AMSET without the carriers' screening of phonons (r2SCAN's bands fitted to HSE06's, with spin-orbit coupling) predicts that Ga5AuTe8 (space group P-42m) (temperature: 600, bands: hse06, carriers: holes, doping: 19) has a relative contribution of polar optical phonons to hole scattering in the pure crystal at 600 K of 81 %, a polar optical phonon scattering rate of holes in the pure crystal at 600 K of 77.3 per ps, an AMSET-predicted p-type electrical conductivity at a carrier density of 10¹⁹ cm⁻³ and T = 600 K of 35 S/cm and a p-type Seebeck coefficient S (10¹⁹ cm⁻³, 600 K, AMSET) of 400 μV/K.
AMSET without the carriers' screening of phonons (r2SCAN's bands fitted to HSE06's, with spin-orbit coupling) gives Ta2Au3Cu3Se8 (space group R3m) a relative contribution of polar optical phonons to hole scattering in the pure crystal at 600 K of 85 %, a ratio of the maximum p-type power factor along the best axis to the worst-axis power factor at the same carrier concentration (AMSET, 600 K) of 6.0, a maximum p-type power factor along the best axis at 600 K from AMSET of 10.6 μW/(cm K²), an AMSET-predicted p-type electrical conductivity at a carrier density of 10¹⁹ cm⁻³ and T = 600 K of 5 S/cm and a μ_p from AMSET at 600 K and 10¹⁹ holes/cm³ of 3 cm² V⁻¹ s⁻¹.
AMSET without the carriers' screening of phonons (r2SCAN's bands fitted to HSE06's, with spin-orbit coupling) gives In6CdAs4Se4 (space group F-43m) (temperature: 600, bands: hse06, carriers: holes, doping: 19) a relative contribution of polar optical phonons to hole scattering in the pure crystal at 600 K of 88 %, a polar optical phonon scattering rate of holes in the pure crystal at 600 K of 76.9 per ps, an AMSET-predicted p-type electrical conductivity at a carrier density of 10¹⁹ cm⁻³ and T = 600 K of 46 S/cm and a p-type Seebeck coefficient S (10¹⁹ cm⁻³, 600 K, AMSET) of 362 μV/K.
AMSET without the carriers' screening of phonons (r2SCAN's bands fitted to HSE06's, with spin-orbit coupling) gives CuAgO2 (space group I41/a) (temperature: 600, bands: hse06, carriers: holes, doping: 19) a relative contribution of polar optical phonons to hole scattering in the pure crystal at 600 K of 72 %, a polar optical phonon scattering rate of holes in the pure crystal at 600 K of 53.7 per ps and a p-type Seebeck coefficient S (10¹⁹ cm⁻³, 600 K, AMSET) of 591 μV/K.